Simulation summary

beta-Ga2O3 (C2/m), Mg on Ga's site next to a vacancy of Ga, on the Ga site with 4 O neighbours at a mean 1.84 Å and the Ga site with 4 O neighbours at a mean 1.84 Å, net spin 1 μB at charge +1 and 2 μB at charge 0, in a metastable form at charge 0
functional: DD-r²SCAN
remark: the same atoms are lower as another defect; one charge is never the lowest (negative U); the pair isn't bound at some charges; such values missed their lab check
vertical optical ionization energy, electron to the conduction band, initial charge state 0: 5.11 eV

HfS2 (P-3m1), (0001)-oriented surface, 1T polytype, sulfur-terminated on both sides, 17.6 Å slab relaxed in a 1×1 cell, cut across a 3.00 Å interplanar gap, Hf atom 1.44 Å below the outermost atom
functional: r²SCAN+rVV10
outward relaxation relative to the bulk-terminated position: 0.00 Å
in-plane shift Δr_∥ from the bulk lattice site: 0.00 Å
Bader charge: 2.18 e
shortest hafnium-sulfur distance: 2.54 Å